Simulation summary

At the DFT-r2SCAN level, triclinic Mn2Fe3Al4 (P1, no. 1) shows a density of 5.40 g/cc, a ΔE vs. competing phases of 43 meV per atom, a cohesion energy of 4.10 eV per atom and a DOS(E_F) of 0.57 per eV per atom.